{"compound": "wurtzite AlN", "space_group": "P63mc", "system": "Hf on Al's site next to Li on Al's site, charge +1, spin 1, about Cs symmetry, nucleus: Li with 4 N at 1.93 to 2.14 Å, part of the defect, 2.14 Å from the atom with the most spin", "method": "HSE06", "principal ⁷Li hyperfine value (smallest in size) [MHz]": 2.64, "principal ⁷Li hyperfine value (middle in size) [MHz]": 6.62, "principal ⁷Li hyperfine value (largest in size) [MHz]": 10.6}
{"compound": "α-cristobalite SiO2(101) with 4.9 F per nm²", "system": "C atom (bonded to 3 H and N; one of 8 alike) of intact adsorbed Zr(NMe2)4, coverage 0.61 per nm²", "method": "r2SCAN on r2SCAN+rVV10 geometries", "remark": "at best metastable, as a reacted form is lower", "Bader charge of C (ground state) [e]": 0.44, "Bader charge of C (with the core hole, counting its charge) [e]": -0.74, "adsorbate's gain of Bader electrons with the core hole (which overstates the charge transfer)": 0.06, "range of the initial-state C 1s shifts over the like atoms (highest less lowest) [eV]": 0.87}
{"compound": "reaction TaBr5* → TaBr4* + Br* on Al-terminated Al3Ta(110) precovered with 7.2 Br per nm²", "system": "A = 1.4 nm²", "method": "optB88-vdW//rev-vdW-DF2", "remark": "the same calculation in rev-vdW-DF2 missed its lab check on clean surfaces' barriers; the layer has a lower arrangement that the search missed; the surface itself rearranges; the layer rearranges into a higher form than its reference, and a lower one may exist; may include a further rebuilding of the surface; only an estimate, as no saddle converged; it binds differently on the clean surface", "energy of the transition state less that on the clean surface, both relative to the gas [eV]": 2.58}
{"compound": "amorphous In-Ga oxide (In:Ga = 2:1)", "system": "In atom (bonded to 5 O at 2.08 to 2.26 Å), defect-free, quenched sample 6", "method": "LAK on r2SCAN geometries", "remark": "such values missed their lab check, which had only other elements; a learned potential made the glass; the sign means little, as η is near 1", "quadrupole coupling C_Q of ¹¹⁵In [MHz]": -175}
{"compound": "bare hexagonal La2O3(0001)", "system": "ordered monolayer of the phosphonic acid C10H6F17O3P (R-PO(OH)2 → RPO3H* + H*, R = 1H,1H,2H,2H-perfluorodecyl, H* on a surface anion)", "method": "rev-vdW-DF2", "remark": "not checked against measurements; a small difference, which magnifies errors; at one density or more, protons moved, so the layer isn't quite the equation's product; at one density or more, includes a rearrangement of the surface", "reaction energy per added molecule (on going from 2.49 to 2.99 per nm², negative if favourable) [eV]": -4.4, "reaction energy per added molecule (on going from 2.99 to 3.74 per nm², negative if favourable) [eV]": -3.3}
{"compound": "dinickel silicide", "space_group": "Pnma, no. 62", "system": "vacancy-mediated Mn diffusion, Ni-site species + V_Ni pair, cell setting with b < a < c", "method": "r²SCAN", "remark": "not checked against measurements", "solute-vacancy binding energy (positive if they attract) [eV]": 0.15}
{"compound": "cadmium telluride", "space_group": "F-43m, no. 216", "system": "Ag_i at the 30° Cd-core Shockley partial, Burgers vector 1/6⟨112⟩, line along ⟨110⟩, glide plane (111), core structure: glide set, unreconstructed, one defect per 18.5 Å of line", "method": "r²SCAN", "remark": "not checked against measurements; includes the potential of a charged line, which depends on the cell", "transition level above the bulk valence band (+1/-1, at the core) [eV]": 0.72}
{"compound": "polar o-Hf0.5Zr0.5O2 with 6.25% of the cations replaced by Ca and 3.12% of the O sites left vacant as compensation", "system": "epitaxially strained to the (001) plane of the polar phase at -2% biaxial strain, in its own lowest-energy orientation, single Hf15Zr15Ca2O62 SQS", "method": "LDA", "remark": "not checked against measurements", "shortest edge of the pseudocubic cell [Å]": 4.902, "middle edge of the pseudocubic cell [Å]": 5.097, "longest edge of the pseudocubic cell [Å]": 5.232}
{"compound": "bare β-Si3N4(0001)", "system": "surface Si atom (bonded to 3 N, and to O of the adsorbate; 0.3 Å below the adsorbate-free surface's top heavy atom; Si-N 1.70 to 1.78 Å, Si-adsorbate O 1.71 Å) beside intact adsorbed hexafluoroacetylacetone (enol), coverage 0.67 per nm²", "method": "PBEsol ΔSCF on r2SCAN+rVV10 geometries", "remark": "its lab check passed, but had no case like this; the surface is metastable, as it has a lower form; at best metastable, as a reacted form is lower", "core-level Si 2p3/2 binding energy (from the vacuum level of the adsorbate-free surface, calibrated to one measured line) [eV]": 107.82, "core-level Si 2p3/2 binding-energy shift (relative to the substrate's own line) [eV]": 1.09}
{"compound": "a-In2O3", "system": "In atom (bonded to 6 O at 2.08 to 2.27 Å), melt-quench model no. 5, without defects", "method": "LAK on r2SCAN geometries", "remark": "such values missed their lab check, which had only other elements; a learned potential made the glass", "quadrupole coupling C_Q of ¹¹⁵In [MHz]": -187}
{"compound": "adsorbate-free wurtzite-type ZnO(10-10)", "system": "surface Zn atom (bonded to 3 O, and to F of the adsorbate; 0.2 Å above the adsorbate-free surface's top heavy atom; one of 2 alike) beside reacted ClF3 (split into ClF2 (on O and Zn) and F (on Zn)), areal coverage of 0.75 per square nanometer", "method": "r2SCAN+rVV10", "remark": "other products may be lower", "shortest bond length Zn-O [Å]": 1.98, "longest bond length Zn-O [Å]": 2.24, "bond length Zn-F (to the adsorbate) [Å]": 1.95}
{"compound": "a-ZrO2 on a-Al2O3", "system": "O atom (bonded to 4 Zr at 2.18 to 2.44 Å; 4.6 Å from the defect's centre; 5.4 Å into the amorphous ZrO2 from the other interface) at an O vacancy (charge +1; spin moment 1 μB; 5.6 Å into the amorphous ZrO2 from the interface) in a stack", "method": "HSE06 ΔSCF", "remark": "atoms' shifts narrowly missed their lab check; one small model of the interface; the mean of any spin-split line; includes a wider rearrangement of the stack", "core-level O 1s binding-energy shift (relative to the mean line inside the amorphous ZrO2 without the defect) [eV]": 0.05}
{"compound": "the gas-phase ion-pair formation e⁻ + TaCl3(NMe2) → TaCl3⁻ + NMe2⁺ (rearranged) + e⁻", "method": "CCSD(T)//ωB97X-D3(BJ)", "remark": "not checked against measurements; a ground state's spin is unsure", "thermochemical threshold energy at 0 K [eV]": 8.25}
{"compound": "HZO", "space_group": "Pc, no. 7", "system": "Y_Hf–Al_Hf center, polar orthorhombic phase, Hf and Zr in alternate (001) planes, charge -1, spin 1/2, about C1 symmetry, nucleus: Y with 7 O at 2.14 to 2.56 Å, part of the defect, 2.56 Å from the atom with the most spin", "method": "r2SCAN on HSE06 geometries", "remark": "this charge is never the stable one; the isotropic part lacks core polarization", "isotropic ⁸⁹Y hyperfine coupling a [MHz]": 0.30, "axial ⁸⁹Y hyperfine coupling b (A∥ = a + 2b) [MHz]": -0.99}
{"compound": "TaN(100) (cubic, clean, distorted)", "system": "C atom (bonded to 3 H and C) of intact adsorbed BuSH, areal coverage of 0.65 per square nanometer", "method": "r2SCAN ΔSCF on r2SCAN+rVV10 geometries", "remark": "not checked against measurements; the thin slab distorts; the surface is metastable, as it has a lower form; the slab is probably too thin, so it may be 0.4 eV off; the hole is probably overscreened in this small cell", "core-level C 1s binding-energy shift (relative to C bonded to 3 H and C in gaseous BuSH, after adding the adsorbate-free surface's work function) [eV]": -1.38, "final-state (screening) part of the C 1s shift (relative to C bonded to 3 H and C in gaseous BuSH, after adding the adsorbate-free surface's work function) [eV]": -1.94}
{"compound": "the gas-phase protolysis Nb((CH3)3CN)(N(CH3)2)3 + (CH3)2NNH2 → Nb(CH3N(CH3)NH)((CH3)3CN)(N(CH3)2)2 + HN(CH3)2", "method": "ωB97X-D3(BJ)", "Nb-N distance (new bond in the first product) [Å]": 2.00, "Nb-N Mayer bond order (new bond in the first product)": 0.88, "Hirshfeld charge on the Nb in the first product [e]": 0.76, "H-N distance (new bond in the second product) [Å]": 1.01, "H-N Mayer bond order (new bond in the second product)": 0.98}